cubic Ag₂MnI₆ (#225) / PBEsol (remark: without LO-TO splitting) / highest zone-center phonon frequency: 225 cm⁻¹
orthorhombic C₂N₂Te₃ (#62) / HSE06+D3(BJ) (remark: without LO-TO splitting) / highest zone-center phonon frequency: 2228 cm⁻¹
hexagonal W₃Co₂Cu₃ (#189) / MACE-MPA-0 (machine-learned potential) (remark: without LO-TO splitting) / highest zone-center phonon frequency: 216 cm⁻¹
trigonal MgAl₂TiO₆ (#164) / SevenNet-0 (machine-learned potential) (remark: without LO-TO splitting) / highest zone-center phonon frequency: 900 cm⁻¹
Rh3Ni5 (I-4m2) / r2SCAN (remark: doubtful; without LO-TO splitting) / highest zone-center phonon frequency: 258 cm⁻¹
Sc4MoIr3 (I4/mmm) / r2SCAN (remark: doubtful; without LO-TO splitting) / highest zone-center phonon frequency: 324 cm⁻¹
orthorhombic Al₂BiSbO₈ (#71) / PBEsol (remark: without LO-TO splitting) / highest zone-center phonon frequency: 747 cm⁻¹
trigonal MnBi₂O₆ (#162) / PBEsol (remark: not the ground state; without LO-TO splitting) / highest zone-center phonon frequency: 499 cm⁻¹
trigonal LaYCu₂Ni₂ (#164) / PET-OMat-S (machine-learned potential) (remark: without LO-TO splitting) / highest zone-center phonon frequency: 223 cm⁻¹
Ni3B2 (Immm) / PBEsol (remark: without LO-TO splitting) / highest zone-center phonon frequency: 760 cm⁻¹
nickeline (NiAs) (P63/mmc), +0.75% biaxial strain in the (0001) plane / r2SCAN (remark: without LO-TO splitting) / highest zone-center phonon frequency: 290 cm⁻¹
Nb2Pt (P4/nmm) / PBEsol (remark: without LO-TO splitting) / highest zone-center phonon frequency: 248 cm⁻¹
tetragonal In₄GeP₂Te (#121) / PBEsol (remark: without LO-TO splitting) / highest zone-center phonon frequency: 295 cm⁻¹
hexagonal BaAuSn (#194) / PET-OMat-S (machine-learned potential) (remark: without LO-TO splitting) / highest zone-center phonon frequency: 146 cm⁻¹
MgHf4Co5 (P4/mmm) / MACE-MPA-0 (machine-learned potential) (remark: without LO-TO splitting) / highest zone-center phonon frequency: 296 cm⁻¹
tetragonal Al₅SiS₄ (#87) / PET-OMAD-S (machine-learned potential) (remark: without LO-TO splitting) / highest zone-center phonon frequency: 386 cm⁻¹